Simulation summary

When the reaction O-H* + Si2H6 → O-SiH3* + SiH4 on amorphous SiO2 with 4.1 OH per nm² (1.45 nm² cell, gas at 10 Pa) is calculated with transition-state theory on optB88-vdW//r²SCAN+rVV10 (remark: r2SCAN+rVV10 missed its lab check on sticking probabilities; a higher saddle may lie on the way; an unconfirmed saddle; one patch of a glass that a learned potential made; the slab has a lower form; with estimated vibrations), the log10 k_fwd (k_fwd in s⁻¹, adsorbed reactant) at 250 °C is -6.3.
We ran transition-state theory on ωB97M-V//r²SCAN+rVV10 on the reaction Hf(NMe2)4 → HfC8H24N4(H)* (in which the surface's O-H bond parts, with what it took from the surface in brackets; Hf(NMe2)4 = tetrakis(dimethylamido)hafnium) at a full inhibitor layer of CF3COOH (bound by CF3COOH + OH* → C2O2F3* + H2O; 4.2 per nm²), less one molecule per cell, on a-HfO2 (6.7 OH/nm²) (at a gas pressure of 10 Pa, in a 1.19 nm² simulation cell) (remark: not checked against measurements; from a constrained structure, not a true saddle; one patch of a glass that a learned potential made; with estimated vibrations) and found that its log10 k_fwd (k_fwd in s⁻¹, adsorbed reactant) at 250 °C is 8.1.
When the reaction MoCp2H2 → MoH(C5H5)2* + H* (MoCp2H2 = bis(cyclopentadienyl)dihydridomolybdenum) at a full inhibitor layer of acetylacetone (enol) (bound by Hacac → C5H7O2* + ½ H2; 2.7 per nm²) on bare (110) face of tungsten (at a gas pressure of 10 Pa, in a 1.48 nm² simulation cell) is calculated with transition-state theory on optB88-vdW//r²SCAN+rVV10 (remark: not checked against measurements; a higher saddle may lie on the way; from a constrained structure, not a true saddle; other bonds change too; the inhibitors move aside, over an unknown barrier; the top may be a constrained point on the way into the layer; with estimated vibrations), the log10 k_fwd (k_fwd in s⁻¹, adsorbed reactant) at 250 °C is -17.9.
We ran transition-state theory on HSE06-D3(BJ)//r²SCAN+rVV10 on the reaction Ru(CO)3(tmm·H)* + H2 → RuH(CO)3(tmm·H)* + H* (with that H on an atom that held the fragment) on β-Si3N4(0001) with 6.0 OH and 6.0 NH per nm², carrying the product of O-H* + Ru(tmm)(CO)3 → O-Ru(CO)3(tmm·H)* (at a gas pressure of 10 Pa, in a 1.50 nm² simulation cell) (remark: not checked against measurements; the slab has a lower form; with estimated vibrations) and found that its log10 k_fwd (k_fwd in s⁻¹, adsorbed reactant) at 250 °C is 6.7.